Simulation summary

[PBE+D3(BJ)] GaAlO3 [R3c], neutral Al_{Ga} defect, vs. pure elements, 40 atoms/cell (remark: doubtful: it includes the strain energy of another functional's geometry): ΔEf = -3.0 eV
[GGA-PBEsol] ordered Ga0.5Al0.5As [Cm], neutral V_{As} defect (site 6 of 6), vs. pure elements, 36 atoms/cell: ΔEf = 3.2 eV
[GGA-PBEsol] Cu2InAlSe4 [P-3m1], neutral V_{Al} defect, vs. pure elements, 32 atoms/cell (remark: doubtful: it includes the strain energy of another functional's geometry): ΔEf = 3.2 eV
[PET-OMAD-S (machine-learned potential)] Zr4Al2CN [P-3m1], neutral Al_{i} defect, vs. pure elements, 32 atoms/cell: ΔEf = -0.3 eV
[GGA-PBEsol] SrTiO3 [Amm2], neutral V_{O} defect (site 2 of 2), vs. pure elements, 30 atoms/cell: ΔEf = 5.4 eV
[GGA-PBE] GeSi5N8 [Pm], neutral N vacancy (site 1 of 8), 28-atom cell, from the pure elements (remark: doubtful: it includes the strain energy of another functional's geometry): ΔEf = 5.0 eV
[GGA-PBEsol] InAl2P3 [Imm2], neutral Al_{In} defect, vs. pure elements, 30 atoms/cell: ΔEf = -0.7 eV
[vdW-DF-C09] ordered Sn0.5Ge0.5Se2 [P-3m1], neutral Sn_{Se} defect (next to 3 Sn), vs. pure elements, 24 atoms/cell (remark: doubtful: it includes the strain energy of another functional's geometry): ΔEf = 0.1 eV